{"compound": "germanium", "system": "K on a lattice site", "method": "HSE06 hybrid DFT", "remark": "an unsure finite-size correction; a charge may not be stable; not converged with the cell's size; unreliable, as a larger cell changes the relaxation energy greatly; this method missed its lab check on levels", "mean energy of the phonons coupled to hole capture by a centre of charge -2 [meV]": 17}
{"compound": "zinc-blende BP", "space_group": "F-43m", "system": "Zr on B's site", "method": "HSE06 hybrid DFT", "remark": "unreliable, as a larger cell changes the relaxation energy greatly; this method missed its lab check on levels", "mean energy of the phonons coupled to hole capture by a centre of charge 0 [meV]": 23}